DFT results

DFT (r2SCAN) gives strontium aluminum niobate [Fm-3m, No. 225] (at 600 K) a frequency below which heat is carried (50%) of 164 cm-1 and a frequency below which heat is carried (90%) of 400 cm-1.
DFT (r2SCAN) gives CaCu3Sn4O12 [Im-3] (at 600 K) a frequency below which heat is carried (50%) of 60 cm-1 and a frequency below which heat is carried (90%) of 281 cm-1.
DFT (r2SCAN) gives lithium dihydrogen phosphite [Pna21, No. 33] (at 300 K) a frequency below which heat is carried (50%) of 58 cm-1.
r2SCAN+U gives CaMnP4O12 [C2/c, No. 15] (at 300 K) a frequency below which heat is carried (90%) of 254 cm-1.
r2SCAN+rVV10 predicts that Mn(SeO4)2 [C2/m] (at 300 K) has a frequency below which heat is carried (50%) of 83 cm-1.
DFT (r2SCAN) predicts that Cu3VO6 [Cmc21, No. 36] (at 300 K) has a frequency below which heat is carried (90%) of 256 cm-1.
DFT (r2SCAN) gives filled skutterudite ThOs4As12 (at 300 K) a frequency below which heat is carried (50%) of 73 cm-1 and a frequency below which heat is carried (90%) of 166 cm-1.
r2SCAN+U predicts that Y2Co(SO4)2(TeO3)2 [P-1, No. 2] (at 300 K) has a frequency below which heat is carried (90%) of 184 cm-1.